Calculated properties

Formula; Case; Functional; Remark; Result
α-cristobalite SiO₂(101) terminated by 4.9 non-geminal single silanol groups per nm²; "reaction O-Co(C5H5)* + iPrOH → O-Co(OiPr)* + CpH (co-reactant's ligand exchange; following O-H* + CoCp2 → O-Co(C5H5)* + CpH; the grafted Co is bonded to one O and one OH of the surface), cell cross-section 1.63 nm² parallel to the surface"; rev-vdW-DF2//r2SCAN+rVV10; "not checked against measurements; its electronic state is in doubt; the reference surface isn't in its lowest form; the reference surface relaxed to a lower form"; binding energy before reaction (negative if bound) -0.99 eV
bromine-passivated Si(100)-2×1 surface with one bromine atom on each dimer atom; "etch step (*Si)2SiBr2 + HCl(g) → (*Si)SiBr2Cl + *SiH (HCl breaking the Si-Si back bond; once the site has reacted with 1 Br2), computational cell spanning 1.18 nm² in the surface plane"; RPBE//r2SCAN+rVV10; "not checked against measurements; includes the strain of a crowded layer; one ligand starts as a bridge to another atom"; "binding energy of the reactant to the surface (negative if bound) 0.02 eV; product energy relative to the separated reactants 1.03 eV; net energy change from non-interacting reactants to product at the preferred site among those tested 0.16 eV"
Ge(110)-Cl surface; "reaction BH3(g) + Cl* → BH2* + HCl(g) (exchange with a surface group; the two bonds swap partners) at a surface Ge atom, cell cross-section 1.36 nm² parallel to the surface"; ωB97M-V//r2SCAN+rVV10; "not checked against measurements; includes the strain of a crowded layer"; "binding energy before reaction (negative if bound) -0.19 eV; energy of the separated products relative to the separated reactants -0.03 eV"
hydroxylated α-Al₂O₃(0001) (15.3 bridging OH nm⁻²); "reaction O-H* + Ge2H6 → O-GeH3* + GeH4 (first ligand exchange; GeH3 = germyl), calculated in a cell of 1.37 square nanometers"; RPBE//r2SCAN+rVV10; not checked against measurements; "initial-state adsorption energy ΔE_ads (negative if energetically favourable) 0.22 eV; reaction energy with reactants and products at infinite separation 0.73 eV; energy of reaction ΔE_r at the most favourable site studied (reactants and products both separated) 0.49 eV; E(adsorbed products before desorption) − E(separated reactants) 0.89 eV; ΔE for desorption of the volatile product -0.16 eV"